compound & system & functional & remark & second-order elastic constant C44 [GPa] & second-order elastic constant C55 [GPa] & second-order elastic constant C66 [GPa] \\
\hline
HfO$_2$:(Sr,Mo) in the polar Pca2₁ phase, on 3.12% and 3.12% of cation sites respectively & zero stress, single Hf$_{30}$SrMoO$_{64}$ SQS, single domain, axis 1 ∥ long axis, axis 3 ∥ P (fluorite reference) & PBEsol & not checked against measurements & 85 & 83 & 123 \\
polar Pca2₁ Hf$_{0.75}$Zr$_{0.25}$O$_2$ containing Mg on 6.25% of cation sites together with compensating O-site vacancies on 3.12% of O sites & zero stress, single Hf$_{23}$Zr$_7$Mg$_2$O$_{62}$ SQS, single domain, axis 1 ∥ long axis, axis 3 ∥ P (fluorite reference) & HSE06 & not checked against measurements & 81 & 77 & 106 \\
polar orthorhombic (Pca21) HfO2 with Mg on 3.12% of the cation sites, compensating vacancies on 1.56% of the O sites and uncompensated vacancies on 3.12% of the O sites & stress-free, one quasi-random Hf31MgO61 cell, single domain, axis 1 the long one and 3 along the polarization as counted from fluorite & r²SCAN & not checked against measurements & 88 & 81 & 121 \\